Simulation summary

crystal; space group; system; theory; formation energy E_f [eV]
ordered Hf0.75Ti0.25O2; C222, No. 21; point defect V_Hf^{0} (site 2 of 2), 36-atom cell, μi = μi(pure element); MACE-MPA-0+D3(BJ) (machine-learned potential); 15.93